{"compound": "SiO₂(101) (α-cristobalite, 4.9 single silanols/nm²)", "system": "band of the O-H stretch of weakly hydrogen-bonded OH bonded to Si (one mode per cell) at the reacting site after the step O-H* + SiMe3(NC4H8) → O-SiMe2(NC4H8)* + CH4, cell area 1.6 nm²", "method": "r2SCAN+rVV10", "remark": "the product may have lower forms", "avg. bond length (stretching bonds) [Å]": 0.967, "Cartesian spring constant between the bonded atoms along the internuclear axis [eV/Å²]": 47.4, "H···O hydrogen bond distance [Å]": 2.30}